Simulation summary

NaTl3Br4 [Cmmm], +2% uniaxial strain along [010]
functional: LDA
calculated direct gap Eg,dir: 1.932 eV